DFT results

According to r2SCAN+rVV10, a surface Si atom (bonded to 4 Si, and to N of the adsorbate; 0.1 Å above the adsorbate-free surface's top heavy atom) beside intact adsorbed SiMe3(NMe2) on clean Si(111)(2×2), adatom–rest-atom model (coverage 0.65 per nm²) (remark: the real surface's full reconstruction is left out) has a shortest Si-Si bond distance of 2.43 Å, a maximum Si–Si bond length of 2.52 Å and a surface–adsorbate Si–N bond length of 1.96 Å.